Computed values

At the r²SCAN+rVV10 level, a single W adatom on Al(111) with Pb in a quarter of its top layer (remark: the adatom is metastable, as it's lower once it enters or rearranges the surface; the added element's arrangement is assumed) shows an energy change on exchange with a surface atom of -2.368 eV.